DFT results

compound, space group, system, method, net magnetic moment [μB/atom]
CmO2, Fm-3m, under biaxial strain of -0.5% in the (111) plane, DFT (r2SCAN), 2.00